Computed values

[r²SCAN+rVV10] a-SiO₂ (4.1 OH/nm²), bis(ethylcyclopentadienyl)ruthenium adsorbed on a full inhibitor layer of tris(dimethylamino)(methyl)silane (bound by SiMe(NMe2)3 + H* → SiC5H15N2* + C2H7N; 1.4 per nm²), less one molecule per cell,, simulation cell cross-section 1.45 nm² (remark: not checked against measurements; one patch of a glass that a learned potential made; the slab has a lower form): adsorption energy of the intact molecule, negative when bound = -1.16 eV